| compound | space group | system | theory | remark | result |
|---|---|---|---|---|---|
| tetragonal AlNi2AgO4 | I-42m | at the lattice parameters of AgZn2AlO4 | r2SCAN | doubtful: the run may have ended in a false, metastable or unconverged electronic or spin state | electronic density of states near the Fermi level (within about 0.2 eV) 0.309 states/eV per atom; spin polarization around the Fermi energy -99.35 % |
| rhombohedral InTi2B6 | R-3m | - | PBEsol | - | electronic density of states near the Fermi level (within about 0.2 eV) 0.203 states/eV per atom; Hill-averaged shear modulus GH 170.8 GPa; modulus of elasticity (Hill average) 407.9 GPa; elastic modulus C11 522.7 GPa; elastic modulus C12 117.5 GPa; elastic modulus C13 93.50 GPa |
| cubic ZnCuAuHf | F-43m | - | rMS-RPBEl | - | electronic density of states near the Fermi level (within about 0.2 eV) 0.352 states/eV per atom; mean Fermi velocity ⟨vF⟩ 6.090 10⁵ m/s |
| tetragonal AgNb5 | P4/mmm | - | LDA | - | electronic density of states near the Fermi level (within about 0.2 eV) 0.963 states/eV per atom |
| cubic SnAu4Mg | F-43m | - | HISS+SOC | - | electronic density of states near the Fermi level (within about 0.2 eV) 0.212 states/eV per atom |
| Zr2Si2TeSe | P4mm | -2% biaxial strain in the (110) plane | LDA | - | electronic density of states near the Fermi level (within about 0.2 eV) 0.136 states/eV per atom |
| cubic Cu4PdEr | F-43m | - | LDA+U | doubtful: the run may have ended in a false, metastable or unconverged electronic or spin state | electronic density of states near the Fermi level (within about 0.2 eV) 1.524 states/eV per atom; spin polarization around the Fermi energy -77.94 %; largest atomic spin magnetic moment 0.506 μB |
| tetragonal CuAu2 | I4/mcm | - | WC | doubtful | electronic density of states near the Fermi level (within about 0.2 eV) 0.318 states/eV per atom |